Computed values

| Compound | Space group | Functional | Result |
|---|---|---|---|
| CsBiZn2Br8 | #148 | r2SCAN shifted to the HSE06 gap with spin–orbit coupling | refractive index at long wavelengths 2.07; electronic permittivity 4.27; refractive index at 589 nm 2.20; birefringence at long wavelengths 0.011; birefringence at 589 nm 0.020; onset of direct absorption at 1 per μm 2.73 eV |
| In3Te4 | #166 | r2SCAN+rVV10 | mean Bader basin volume (In) 21.1 Å³; mean Bader basin volume (Te) 38.4 Å³ |
| Sc3RhO | #63 | DFT-r2SCAN | plasma frequency 2.40 eV; rms Fermi velocity 2.13 ×10⁵ m/s; resistivity times mean free path 20.2 ×10⁻¹⁶ Ω m²; lowest plasma frequency 1.87 eV; highest plasma frequency 2.83 eV; resistivity times mean free path along best axis 15.8 ×10⁻¹⁶ Ω m² |
| CaLa2AlO | #123 | DFT-r2SCAN | energy of formation -1.44 eV per atom |
| TlCdVO4 | #11 | r2SCAN+rVV10 | energy of formation -1.85 eV per atom |
| Sc3Hg4Cd | #166 | DFT-r2SCAN | reflectance (450 nm) 51 %; reflectance (550 nm) 54 %; reflectance (633 nm) 56 %; reflectance (650 nm) 56 % |
| ScNi5P2 | #71 | DFT-r2SCAN | mean Bader charge (Sc) 1.67 e; mean Bader charge (Ni) -0.07 e; mean Bader charge (P) -0.67 e |
| Zr6PtGe2 | #189 | DFT-r2SCAN | field gradient Vzz (Ge) 4.86 ×10²¹ V/m²; field gradient's asymmetry (Ge) 0.00; quadrupole coupling size (Ge) 23.0 MHz; highest NQR line (Ge) 3.84 MHz |